Simulation summary

HfZrN2 (P-6m2) by PBEsol → a 3.142 angstrom, c lattice constant 5.413 angstrom, density 10.69 g/cc, mean nearest-neighbour distance 2.256 angstrom, minimum first-shell distance around Zr 2.276 angstrom, longest Zr–neighbour distance in the first coordination sphere 2.276 angstrom